{"formula": "(101)-oriented alpha-cristobalite SiO2 with 4.9 Q3 Si-OH surface sites per nm²", "case": "band of the O-H stretch of hydrogen-bonded OH bonded to Si (one mode per cell) at the reacting site after the step O-Mo(NMe2)3* → O-MoH(NMe2)2* + MeN=CH2 (earlier: Mo(NMe2)4 binds at O-H and loses NMe2 as HNMe2), 1.6 nm² cell", "xc": "PBEsol", "remark": "the product may have lower forms", "mean length of the stretching bonds [Å]": 0.995}